First-principles data

According to r2SCAN+D3(BJ), Sb2SSeTe (P21/m) (+3% biaxial strain in the (010) plane) has a cell length a of 7.316 Å, a lattice parameter b of 4.040 Å, a c-axis length of 10.64 Å, a density ρ of 5.262 g/cm³, an avg. NN distance rNN of 2.677 Å and a shortest bond length from Sb to its first coordination sphere of 2.502 Å.
According to DFT (PBEsol), LaNiCuSi (P6_3mc, #186) has a lowest zone-center optical phonon frequency (negative if imaginary) of 58.19 cm⁻¹, a ρph(300 K) in the ab plane of 27.76 micro-ohm cm, a c-axis electron-phonon resistivity at 300 K of 60.45 micro-ohm cm, a λep of 0.573 and an electron mean free path (EMFP) at 300 K of 4.397 nm.